First-principles data

r²SCAN+rVV10 gives an isolated TiO₂(101) slab of 6 cation layers cleaved from bulk anatase (I41/amd) ((2×1) slab cell, clean, 1 Al-for-Ti and 1 F-for-O substitutions per 39 Å² surface unit cell, dopants at the slab centre) (remark: not checked against measurements) a mean effective co-ordination number of aluminum of 6.0, a ⟨d_bond⟩ of Al of 1.882 Å, an avg. Al partial charge (Bader) of 2.53 e, an average number of cations bonded to F of 3, a ⟨d_bond⟩ of F of 2.080 Å and an avg. F partial charge (Bader) of -0.84 e.